First-principles data

Formula & Symmetry & experimental value & Functional & Result \\
\hline
Mn$_2$ZnN & Cmcm & - & DFT-r2SCAN & density 6.69 g/cm³; energy above competing phases 16 meV/atom; cohesive energy 3.57 eV/atom; states at Fermi level 0.30 per eV per atom \\
PbBiO2Cl & Cmcm & density = 8.16 g/cm³ (perite) & r²SCAN+rVV10 & density 8.31 g/cm³; energy above competing phases -73 meV/atom; cohesive energy 3.99 eV/atom \\
La$_2$CrO$_6$ & C2/c & - & DFT-r2SCAN & density 5.51 g/cm³; energy above competing phases -91 meV/atom; cohesive energy 6.19 eV/atom \\
LaGaBi$_2$ & P6/mmm & - & DFT-r2SCAN & density 8.75 g/cm³; energy above competing phases -11 meV/atom; cohesive energy 3.51 eV/atom; states at Fermi level 0.27 per eV per atom \\
HgZrS$_2$ & P$\bar{1}$ & - & rev-vdW-DF2 & density 5.82 g/cm³; states at Fermi level 0.24 per eV per atom \\
Cu$_3$TaTeS$_3$ & R3m & - & r²SCAN+rVV10 & density 5.75 g/cm³; energy above competing phases 9 meV/atom; cohesive energy 4.66 eV/atom \\
ordered Mg$_{0.75}$Hg$_{0.25}$Te & I$\bar{4}$2m & - & r²SCAN+rVV10 & density 4.83 g/cm³; energy above competing phases 10 meV/atom; cohesive energy 2.83 eV/atom \\
Zr$_2$TiN$_3$ & Immm & - & DFT-r2SCAN & density 6.68 g/cm³; energy above competing phases 63 meV/atom; cohesive energy 6.96 eV/atom; states at Fermi level 0.38 per eV per atom \\
Nb3AuZn & P213 & - & DFT-r2SCAN & density 10.62 g/cm³; energy above competing phases 50 meV/atom; cohesive energy 4.94 eV/atom; states at Fermi level 0.73 per eV per atom \\
Gd3AsO7 & Pnma & - & DFT-r2SCAN & density 7.82 g/cm³; energy above competing phases 33 meV/atom; cohesive energy 6.23 eV/atom \\
CuHg$_2$AlS$_4$ & I$\bar{4}$2m & - & r²SCAN+rVV10 & density 5.96 g/cm³; energy above competing phases 35 meV/atom; cohesive energy 3.28 eV/atom \\
Bi$_3$TaO$_8$ & Pc & - & r²SCAN+rVV10 & density 9.26 g/cm³; energy above competing phases 11 meV/atom; cohesive energy 5.01 eV/atom \\